r²SCAN gives HfSi on AlP(001) an interfacial energy of 1.20 J/m².

r²SCAN predicts that an InBi contact on AlN (000-1) has an interfacial energy of 1.72 J/m².

r²SCAN predicts that a TiSi contact on Si (001), with interfacial Be has an interfacial energy of 1.52 J/m².

r²SCAN predicts that an YIr contact on O-terminated diamond (001) has an interfacial energy of -5.91 J/m².

r²SCAN predicts that a TiIr3 contact on diamond (001) has an interfacial energy of 3.96 J/m².

r²SCAN gives a Ti5Ge3 contact on 3C-SiC (110) an interfacial energy of 1.67 J/m².

r²SCAN predicts that a Pt2Si contact on Si (110), with interfacial Sb has an interfacial energy of 0.62 J/m².

r²SCAN gives an AuCu contact on AlN (10-10) an interfacial energy of 2.09 J/m².

r²SCAN gives LaRu2 on 6H-SiC(0001) an interfacial energy of 0.55 J/m².

r²SCAN gives a Be5Au contact on H-terminated diamond (110) an interfacial energy of 0.73 J/m².

r²SCAN gives an Au3Zn contact on AlN (0001) an interfacial energy of 1.51 J/m².

r²SCAN predicts that VSi2 on Si(001), with segregated P has an interfacial energy of 1.58 J/m².

r²SCAN predicts that a TaPt3 contact on SiGe (110) has an interfacial energy of 0.61 J/m².

r²SCAN gives a PtGe contact on β-Ga2O3 (-201) an interfacial energy of 1.31 J/m².

r²SCAN predicts that CoSb on 3C-SiC(001) has an interfacial energy of 1.87 J/m².

r²SCAN gives a LaGe contact on Si (001) an interfacial energy of 0.28 J/m².